When NiVP in Pnma, orthorhombic is calculated with DFT-PBE, the mass density is 6.65 g/cm³, the energy relative to competing phases is -48 meV atom⁻¹, the cohesive energy is 5.32 eV atom⁻¹ and the density of states at the Fermi energy is 0.51 per eV per atom.

We ran r²SCAN+D4 on Si4ONH13 in P1, triclinic and found that its mass density is 1.18 g/cm³.

We ran DFT-r2SCAN on Fe4NiP in P3m1 and found that its mass density is 7.71 g/cm³, its energy relative to competing phases is 98 meV atom⁻¹, its cohesive energy is 4.58 eV atom⁻¹ and its density of states at the Fermi energy is 0.31 per eV per atom.

We ran DFT-r2SCAN on antiperovskite AlLa3C and found that its mass density is 5.32 g/cm³, its energy relative to competing phases is 37 meV atom⁻¹, its cohesive energy is 4.88 eV atom⁻¹ and its density of states at the Fermi energy is 0.62 per eV per atom.

When Fe2MnSiN4 in Pmn2_1, orthorhombic is calculated with DFT-r2SCAN, the mass density is 4.74 g/cm³, the energy relative to competing phases is 32 meV atom⁻¹ and the cohesive energy is 5.10 eV atom⁻¹.

We ran r²SCAN+D4 on S2Br2Cl2O3 in P-1, triclinic and found that its mass density is 2.64 g/cm³.

When Fe2Sr4O7 in C2/m, monoclinic is calculated with DFT-r2SCAN, the mass density is 5.16 g/cm³, the energy relative to competing phases is 26 meV atom⁻¹ and the cohesive energy is 5.36 eV atom⁻¹.

We ran DFT-r2SCAN on BiSn5Ce2 in I4/mmm, tetragonal and found that its mass density is 8.23 g/cm³, its energy relative to competing phases is 43 meV atom⁻¹, its cohesive energy is 3.84 eV atom⁻¹ and its density of states at the Fermi energy is 0.73 per eV per atom.

When Os3As2P4 in P2/m is calculated with DFT-r2SCAN, the mass density is 10.03 g/cm³, the energy relative to competing phases is 12 meV atom⁻¹ and the cohesive energy is 5.34 eV atom⁻¹.

When AuTlRb2S2 in C2, monoclinic is calculated with r²SCAN+rVV10, the mass density is 5.36 g/cm³ and the cohesive energy is 3.15 eV atom⁻¹.

We ran DFT-r2SCAN on Ca4P2O in I4/mmm and found that its mass density is 2.61 g/cm³, its energy relative to competing phases is -34 meV atom⁻¹ and its cohesive energy is 4.47 eV atom⁻¹.

We ran DFT-r2SCAN on Ir6Mn4P in I4/mmm, tetragonal and found that its mass density is 15.29 g/cm³, its cohesive energy is 5.78 eV atom⁻¹ and its density of states at the Fermi energy is 0.493 per eV per atom.

When FrSb3F10 in C2/m, monoclinic is calculated with r²SCAN+rVV10, the mass density is 4.82 g/cm³ and the energy relative to competing phases is 80 meV atom⁻¹.

We ran DFT-r2SCAN on NiSr2K7 in C2/m, monoclinic and found that its mass density is 1.33 g/cm³, its energy relative to competing phases is 38 meV atom⁻¹, its cohesive energy is 1.38 eV atom⁻¹ and its density of states at the Fermi energy is 0.64 per eV per atom.

When LaPtSi in I41md is calculated with DFT-r2SCAN, the mass density is 9.02 g/cm³, the energy relative to competing phases is -62 meV atom⁻¹, the cohesive energy is 6.01 eV atom⁻¹ and the density of states at the Fermi energy is 0.63 per eV per atom.

We ran r²SCAN+D4 on Hg3O2I in C2/m, monoclinic and found that its mass density is 9.05 g/cm³ and its energy relative to competing phases is 45 meV atom⁻¹.

When SiBr2 in R-3, rhombohedral is calculated with r²SCAN+D4, the mass density is 3.02 g/cm³ and the energy relative to competing phases is 51 meV atom⁻¹.

We ran DFT-r2SCAN on BiSc2 in P6_3/mmc, hexagonal (ISPIN = 1) and found that its mass density is 7.01 g/cm³, its cohesive energy is 3.90 eV atom⁻¹ and its density of states at the Fermi energy is 1.341 per eV per atom.

When IrRhMn2 in Fm-3m, cubic is calculated with DFT-r2SCAN, the mass density is 12.05 g/cm³ and the cohesive energy is 5.17 eV atom⁻¹.

We ran r²SCAN+rVV10 on CaLiAs in Pnma, orthorhombic and found that its mass density is 2.82 g/cm³, its energy relative to competing phases is 185 meV atom⁻¹ and its cohesive energy is 3.35 eV atom⁻¹.

When PH2F3 in Cm, monoclinic is calculated with r²SCAN+D4, the mass density is 2.04 g/cm³.

When LiNdSe2 in I41/amd is calculated with r²SCAN+rVV10, the mass density is 5.12 g/cm³ and the energy relative to competing phases is 21 meV atom⁻¹.

We ran r²SCAN+rVV10 on PdRb2Se4 in C2/m, monoclinic and found that its mass density is 4.65 g/cm³, its energy relative to competing phases is 8 meV atom⁻¹ and its cohesive energy is 3.23 eV atom⁻¹.

When MnZnGa in P4/nmm is calculated with DFT-r2SCAN, the mass density is 6.80 g/cm³, the cohesive energy is 2.56 eV atom⁻¹ and the density of states at the Fermi energy is 0.424 per eV per atom.